CrPt4AuZn4 (P4mm) / PBE / volume per atom: 14.9 A^3/atom
Lu2AuO2F3 (R-3m) / r²SCAN / net spin moment: 0.00 μ_B/atom